We ran AM05 on Sc2HfO5 in C2/c (remark: doubtful) and found that its electron band mass is 1.70 m₀. We ran HSE03 on potassium sodium thallium chloride (KNa2TlCl4) in P2/m, No. 10 and found that its electron band mass is 0.79 m₀. When barium aluminum tantalate (Ba2AlTaO6) in Fm-3m, No. 225 is calculated with r2SCAN+rVV10, the electron band mass is 0.90 m₀. We ran r2SCAN+D3(BJ) on silver calcium chloride (Ag2CaCl4) in C2/m, No. 12 and found that its electron band mass is 0.45 m₀.